Computed values

When the (111) surface plane of face-centered cubic elemental uranium is calculated with DFT-PBE, the WF is 3.32 eV. Measurements on U (α, Cmcm) find a work function of 3.63 eV (contact potential difference).

We ran DFT-PBE on the (110) surface plane of L12 lanthanum tristannide (space group Pm$\bar{3}$m) and found that its WF is 3.78 eV.

When the (001) surface plane of Po$_2$Ra$_3$S$_3$Sc (space group P4/nmm) is calculated with r2SCAN+rVV10, the WF is 3.93 eV.

We ran DFT-r2SCAN on the (001) surface plane of GaPt$_3$Rh$_2$ (space group C2/m) and found that its WF is 5.41 eV.